Task: estimate the r2SCAN result for Ta4NbGe3 (I4/mcm).
Answer: bare Drude plasma energy 2.59 eV, smallest principal Drude plasma energy ħω_p 2.34 eV, first (lowest) plasmon energy 20.84 eV, solar absorptivity of the opaque material 44 %, daylight transmittance of a 10 nm film 20 % and width of the photon-energy range with hyperbolic dispersion 0.00 eV

Task: estimate the r²SCAN+rVV10 result for triclinic C6H8N2O2 (P-1).
Answer: H–N nearest-neighbor distance 1.03 Å, C–H nearest-neighbor distance 1.08 Å, C–O nearest-neighbor distance 1.23 Å and distance between nearest carbon atoms 1.35 Å

Q: What does r2SCAN give for CsRb(NH2)2 (Pm)?
A: The bandgap (r2SCAN, SOC not included) is 2.61 eV.

Q: What does r2SCAN give for monoclinic ZrAs2O7 (zirconium pyroarsenate) (P21/c)?
A: The second-order elastic constant C11 is 60.2 GPa, the second-order elastic constant C12 is 15.6 GPa, the second-order elastic constant C13 is -26.4 GPa, the second-order elastic constant C22 is 47.2 GPa, the second-order elastic constant C23 is 7.2 GPa and the second-order elastic constant C33 is 59.5 GPa.